DFT results

| formula | space group | theory | mass per unit volume [g/cm³] | formation energy with respect to competing phases [meV atom⁻¹] | cohesive energy Ec [eV atom⁻¹] | density of states at the Fermi level [per eV per atom] |
|---|---|---|---|---|---|---|
| TiTa3N2Cl | P-3m1 | PBE | 10.51 | 88 | 7.05 | 0.34 |